DFT results

Compound; Symmetry; Method; Enthalpy of mixing ΔH_mix from the Pnnm end members Mn₂N and Mn₂C [meV atom⁻¹]; Polycrystalline Poisson's ratio ν (Hill average); Isotropic aggregate V_P [km/s]; Transverse sound velocity v_t of the polycrystalline aggregate [km/s]; Θ_D (elastic) [K]
Mn₄CN; Fdd2; DFT-PBEsol; -8.713; 0.274; 7.165; 4.000; 629.9